Calculated properties

| compound | case | method | ΔE_mix vs. isostructural 2D Sn2S3Se and 2D Hf2S3Se [meV atom⁻¹] |
|---|---|---|---|
| Hf1 S3 Se1 Sn1 | 2D sheet | r2SCAN | 56.13 |